Computed values

We ran r2SCAN+rVV10 on RhTe6 [R-3] and found that its mismatch between the filled Rh d states and copper's is 0.31 eV.
We ran DFT-r2SCAN on lanthanum rhodium boride (LaRh3B2) [P6/mmm, #191] and found that its mismatch between the filled Rh d states and copper's is 0.74 eV.